First-principles data

single Si vacancy at the Si-terminated LaSi₂(101) surface (ThSi₂ type), ideal cut; r2SCAN (remark: not checked against measurements; its lowest form is 2 × Si vacancy plus Si adatom; a lower form of the defect may exist; may not be converged with the cell's size; uses lower magnetic states in which it wasn't relaxed; another, rearranged cut of this plane is lower; this ideal face wouldn't be stable in equilibrium); effective formation energy (against the bulk, stoichiometric crystal at 300 °C): -0.66 eV